When Na4MgCdCl8 (sodium magnesium cadmium chloride) (P2/m, #10) is calculated with DFT-LDA (remark: doubtful: it includes the strain energy of another functional's geometry), the mixing enthalpy with respect to Pbam Na2CdCl4 and Pbam Na2MgCl4 is 1.195 meV atom⁻¹.